Simulation summary

N [C2/c]
functional: r²SCAN+D3(BJ)
V/N: 20 A^3/atom

SnPt₂S₂Se₄ [C2/m]
functional: r²SCAN+D3(BJ)
E_form: -0.5 eV per atom